Calculated properties

Ni5InSe (P4/mmm), Br substituting for Se, 1 in 4 by DFT-r2SCAN -> substitutional energy 2.19 eV
PbSn3Te4 (Cmmm), Bi substituting for Sn (site 1 of 2), 1 in 12 by r²SCAN+rVV10 (remark: doubtful: it includes the strain energy of another functional's geometry) -> substitutional energy 0.79 eV
C14 TaCo<sub>2</sub> (P6<sub>3</sub>/mmc), substitutional arsenic on the cobalt site (As<sub>Co</sub>) (site 2 of 2), on 1 of 24 sublattice sites by DFT-PBEsol -> substitutional energy -0.80 eV
Sc2AgSi2 (P4/mbm), Zr substituting for Sc, 1 in 12 by DFT-PBEsol -> substitutional energy -0.08 eV